DFT (PBEsol) run on iridium ruthenium nickel silicide (IrRuNi6Si8) in #6 finished: volume = 12.3 Å³/atom
DFT (PBEsol) run on ordered In0.4Ga0.6N in #160 finished: volume = 13.0 Å³/atom